At the LDA level, AuGaTe2 (P-3m1) (remark: doubtful: it includes the strain energy of another functional's geometry) shows an enthalpy of formation of -0.03 eV/atom.